According to r²SCAN on r²SCAN+rVV10 geometries, the reaction W-O + NH3 → W-NH2 + H-O of one molecule with one W-O bond in vitreous WO3 (site-averaged over 3 representative bonds) (remark: barely checked against measurements; a learned potential made the glass; its cells are open ones, with large voids; probably about 0.2 eV too low, to judge by coupled cluster on molecules; the search is unsure in glasses with a metal; at some sites the attacked bond doesn't fully break) has an energy of the activated complex relative to the free gas and the bare glass of 0.89 eV.
According to DFT-PBEsol, polar orthorhombic (Pca21) ZrO2 with Ge on 3.12% of the cation sites and Sn on 3.12% of the cation sites (stress-free, one quasi-random Zr30GeSnO64 cell) (remark: not checked against measurements) has an a of 5.271 angstrom, a lattice constant b of 5.040 angstrom and a cell parameter c of 5.067 angstrom.
At the r²SCAN+rVV10 level, a Pd adatom on W(100) (remark: the slab's magnetism may be an artefact) shows a distance to the closest W atom at the transition state for the easiest surface hop of 2.53 angstrom, a height above the topmost atom of the clean surface at the saddle point of the lowest-barrier hop of 1.93 angstrom, a Bader partial charge at the lowest-barrier hop's transition state of -0.55 e and a magnitude of the adatom's Hirshfeld magnetic moment (spin only) at the easiest hop's transition state of 0.00 μ_B.
At the DFT (r2SCAN) level, P on Si's site at the Si core of the Frank partial of vacancy type in hexagonal SiC (P63mc) (4H, 1/4[0001] Burgers vector, ⟨11-20⟩ line, (0001) fault, lowest core configuration found, one defect per 12.3 Å of dislocation line) (remark: not checked against measurements) shows a (+1/0) transition level above the bulk valence band maximum for the defect at the dislocation core of 1.29 eV and a (0/-1) transition level above the bulk valence band maximum for the defect at the dislocation core of 1.57 eV.
According to BEEF-vdW on rev-vdW-DF2 geometries, an ordered monolayer of the phosphonic acid C10H6F17O3P (R-PO(OH)2 → RPO3H* + ½ H2, R = 1H,1H,2H,2H-perfluorodecyl) on clean ruthenium (0001) surface (areal density 3.17 nm⁻², 2-molecule supercell) (remark: this kind of calculation missed its lab check; such changes were mostly too negative) has a Φ_coated − Φ_uncoated of -0.32 eV.
According to BEEF-vdW on rescaled rev-vdW-DF2 geometries, Ir in place of one Ta atom 2.2 Å below the Ta(110) surface (remark: the same calculation in rev-vdW-DF2 missed its lab check on pure metals) has a ΔE_sub (Ir from Ir(s), Ta to Ta(s)) of -1.35 eV and an E_seg (vs. equivalent site 4.6 Å deep, negative when this site is preferred) of 0.48 eV.
According to hybrid DFT (HSE06), an As–P defect pair (As_{N}–P_{N}) in GaN (charge +1, spin 1/2, about C1 symmetry, nucleus: Ga with 3 N at 1.92 to 1.93 Å and 1 As at 2.29 Å, 2.29 Å from the atom with the most spin, the higher in isotropic coupling's size of 2 such) (remark: the isotropic part lacks core polarization) has a ⁶⁹Ga A-tensor eigenvalue of least magnitude of -30.5 MHz, a ⁶⁹Ga A-tensor eigenvalue of intermediate magnitude of -31.7 MHz and a largest-magnitude principal value of the ⁶⁹Ga hyperfine tensor of -35.0 MHz.
At the HSE06 (partly with r²SCAN force constants) + T-matrix and Boltzmann transport level, an Al interstitial in beta-Ga2O3 (charge state +3, free-carrier scattering neglected, directionally averaged) (remark: the same calculation in r2SCAN missed its lab check on dopants that give free carriers; the defect's scattering is probably a little low) shows a κph (T = 300 K, n_def = 1 × 10¹⁷ cm⁻³) of 16.2 W/(m·K), a κL at 300 K with 1 × 10¹⁸ defects/cm³ of 16.1 W/(m·K), a lattice thermal conductivity κl (300 K, 1e19 defects/cm³) of 15.3 W/(m·K), a lattice thermal conductivity κL (300 K, 1e20 defects/cm³) of 11.1 W/(m·K) and a κph (T = 300 K, n_def = 1 × 10²¹ cm⁻³) of 5.60 W/(m·K).